{"formula": "Se2SnSr", "sg": "Pmc2_1, No. 26", "xc": "MACE-MPA-0 (machine-learned potential)", "remark": "without LO-TO splitting", "top optical phonon [cm⁻¹]": 166}
{"formula": "C8H18N2O4", "sg": "C2/m, No. 12", "case": "at 2 GPa", "xc": "rVV10", "remark": "without LO-TO splitting", "top optical phonon [cm⁻¹]": 3073}
{"formula": "I4In3Rb", "sg": "Cmmm, No. 65", "xc": "DFT-PBEsol", "remark": "without LO-TO splitting", "top optical phonon [cm⁻¹]": 88}
{"formula": "HfNNb", "sg": "P4/nmm, No. 129", "xc": "hybrid DFT (HSE06)", "remark": "without LO-TO splitting", "top optical phonon [cm⁻¹]": 529}
{"formula": "Fe7Si2O12", "sg": "C2/c", "xc": "MACE-MPA-0 (machine-learned potential)", "remark": "doubtful; without LO-TO splitting", "top optical phonon [cm⁻¹]": 761}
{"formula": "AlCoCu3", "sg": "I4mm, No. 107", "xc": "SevenNet-l3i5 (machine-learned potential)", "remark": "doubtful: it relaxed to a cell whose proportions differ from the given one's by over 8%; without LO-TO splitting", "top optical phonon [cm⁻¹]": 289}
{"formula": "Ge3S4Zn", "sg": "R-3m, No. 166", "xc": "PET-MAD-S 1.6 (machine-learned potential)", "remark": "without LO-TO splitting", "top optical phonon [cm⁻¹]": 281}
{"formula": "MoPt2Se5Te", "sg": "Cm, No. 8", "xc": "DFT-PBEsol", "remark": "without LO-TO splitting", "top optical phonon [cm⁻¹]": 310}
{"formula": "ZnInPSe", "sg": "R3m", "xc": "N12", "remark": "without LO-TO splitting", "top optical phonon [cm⁻¹]": 332}
{"formula": "BrCl3CsFr3", "sg": "Amm2, No. 38", "xc": "PET-MAD-S 1.6 (machine-learned potential)", "remark": "without LO-TO splitting", "top optical phonon [cm⁻¹]": 99}
{"formula": "CdCu4Hf", "sg": "F-43m, No. 216", "xc": "hybrid DFT (HSE06)", "remark": "without LO-TO splitting", "top optical phonon [cm⁻¹]": 306}
{"formula": "Ba4AsTe2Br", "sg": "I4/mmm", "xc": "PET-OMAD-S+D3(BJ) (machine-learned potential)", "remark": "without LO-TO splitting", "top optical phonon [cm⁻¹]": 144}
{"formula": "PdScSn2", "sg": "P4/nmm, No. 129", "xc": "DFT (r2SCAN)", "remark": "without LO-TO splitting", "top optical phonon [cm⁻¹]": 207}
{"formula": "GaAl6P2As5", "sg": "Imm2", "xc": "PET-OMAD-S (machine-learned potential)", "remark": "without LO-TO splitting", "top optical phonon [cm⁻¹]": 439}
{"formula": "Ga2Pt3", "sg": "P-3m1, No. 164", "xc": "PET-MAD-S 1.6 (machine-learned potential)", "remark": "doubtful: this method may have relaxed the cell to another structure than the given one; without LO-TO splitting", "top optical phonon [cm⁻¹]": 218}
{"formula": "CInNbV", "sg": "P-3m1, No. 164", "xc": "hybrid DFT (HSE06)", "remark": "without LO-TO splitting", "top optical phonon [cm⁻¹]": 684}